First-principles data

We ran r²SCAN+rVV10 on the (001) surface of CsNiAs in P4/nmm and found that its work function Φ is 2.25 eV. When the (10-11) surface of Zr3Nb2Ge3 in P63/mcm is calculated with DFT-r2SCAN, the work function Φ is 3.52 eV. When the (105) facet of Ir<sub>5</sub>ZnGa<sub>4</sub> in P4/mmm, no. 123 is calculated with DFT-r2SCAN, the work function Φ is 5.05 eV. When the (001) facet of Rh<sub>2</sub>AuSn<sub>4</sub> in C2/m, no. 12 is calculated with DFT-r2SCAN, the work function Φ is 4.52 eV. When the (116) surface of TiFe2Al5 in I4/mmm is calculated with DFT-r2SCAN, the work function Φ is 4.33 eV. We ran DFT-r2SCAN on the (0001) facet of CaNbB<sub>4</sub> in P6/mmm, no. 191 and found that its work function Φ is 3.29 eV. When the (130) facet of YNiIn<sub>2</sub> in Cmcm, no. 63 (treated as non-magnetic) is calculated with DFT-r2SCAN, the work function Φ is 3.78 eV. When the (001) facet of BaMg<sub>10</sub>Al<sub>2</sub> in Fmmm, no. 69 is calculated with DFT-r2SCAN, the work function Φ is 3.80 eV. We ran DFT-r2SCAN on the (101) facet of Zr<sub>2</sub>IrGa<sub>8</sub> in P4/mmm, no. 123 and found that its work function Φ is 4.14 eV. When the (11-26) facet of Fe<sub>6</sub>Co in R-3m, no. 166 is calculated with DFT-r2SCAN, the work function Φ is 3.92 eV. When the (21-30) surface of Zr2AlN in P63/mmc is calculated with r²SCAN+rVV10, the work function Φ is 3.16 eV. When the (114) facet of YZrRu<sub>2</sub> in P4/mmm, no. 123 is calculated with r²SCAN+rVV10, the work function Φ is 3.47 eV. When the (110) facet of Al<sub>3</sub>Si in Pm-3m, no. 221 is calculated with DFT-r2SCAN, the work function Φ is 4.22 eV. When the (101) facet of tetrataenite (FeNi) is calculated with DFT-r2SCAN, the work function Φ is 4.90 eV. When the (20-1) facet of Ag<sub>2</sub>CoO<sub>5</sub> in C2/c, no. 15 is calculated with DFT-r2SCAN, the work function Φ is 6.21 eV. We ran DFT-r2SCAN on the (110) facet of Mg<sub>8</sub>Sn in Cmcm, no. 63 and found that its work function Φ is 3.85 eV. We ran DFT-r2SCAN on the (112) facet of Sr<sub>2</sub>Pd<sub>3</sub>Sb<sub>2</sub>As in Immm, no. 71 and found that its work function Φ is 3.79 eV. We ran DFT-r2SCAN on the (10-11) facet of Nd<sub>2</sub>GaTe in R-3m, no. 166 and found that its work function Φ is 2.88 eV. We ran DFT-r2SCAN on the (001) surface of Zr4BN2 in Cmcm and found that its work function Φ is 3.52 eV. When the (311) surface of LiNi2Sn in Fm-3m (no spin) is calculated with DFT-r2SCAN, the work function Φ is 4.13 eV. We ran r²SCAN+rVV10 on the (110) facet of Sr<sub>19</sub>Al<sub>9</sub>N<sub>9</sub> in C2/m, no. 12 and found that its work function Φ is 3.04 eV. We ran DFT-r2SCAN on the (31-1) facet of Ti<sub>2</sub>CuSi<sub>2</sub> in C2/m, no. 12 and found that its work function Φ is 4.40 eV. We ran DFT-r2SCAN on the (121) facet of Ti<sub>5</sub>VRh<sub>6</sub> in Immm, no. 71 and found that its work function Φ is 3.97 eV. We ran r²SCAN+rVV10 on the (010) surface of Cd3Bi4As2 in P-1 and found that its work function Φ is 4.19 eV. We ran DFT-r2SCAN on the (001) facet of FeGa<sub>4</sub>Al in I4/mcm, no. 140 and found that its work function Φ is 4.18 eV. We ran DFT-r2SCAN on the (211) surface of Ni5Pd4 in I4/mmm and found that its work function Φ is 4.55 eV. We ran r²SCAN+rVV10 on the (211) facet of Th<sub>2</sub>In in I4/mcm, no. 140 and found that its work function Φ is 3.65 eV. We ran DFT-r2SCAN on the (113) facet of ScCo<sub>2</sub>Ni<sub>2</sub>InSn<sub>2</sub> in P-4m2, no. 115 and found that its work function Φ is 4.05 eV. When the (010) surface of Ag5Se3 in P-1 is calculated with DFT-r2SCAN, the work function Φ is 5.43 eV. We ran DFT-r2SCAN on the (021) facet of Ca<sub>2</sub>Au<sub>3</sub>Ga<sub>5</sub> in Ibam, no. 72 and found that its work function Φ is 4.06 eV. When the (010) surface of HfAsS in Immm is calculated with r²SCAN+rVV10, the work function Φ is 4.83 eV. We ran DFT-PBEsol on the (112) surface of DyCu2Ge2 in I4/mmm and found that its work function Φ is 4.42 eV.